Computed values

1. CuAgAs₂O₄ (space group P1): B1WC calculated bandgap energy 3.3 eV